LiAlSi2P4 in No. 82 by hybrid DFT (HSE06) -> net moment 0.00 μB/atom
InGa2AlBi2Sb2 in No. 25 by DFT (r2SCAN) -> net moment 0.00 μB/atom
LaMgP2 in No. 14 by DFT (r2SCAN) -> net moment 0.00 μB/atom
K3Li2Cu3Ti4O12 in No. 12 by r²SCAN+U -> net moment 0.00 μB/atom
L-SbOF in Pnma by DFT (r2SCAN) -> net moment 0.00 μB/atom
NaLiYScSeS3 in No. 160 by DFT (r2SCAN) -> net moment 0.00 μB/atom
Sc5Ta2B13 in No. 63 by DFT (r2SCAN) -> net moment 0.00 μB/atom
NaAg3Bi2Ni4V6O24 in No. 2 by r²SCAN+U -> net moment 0.00 μB/atom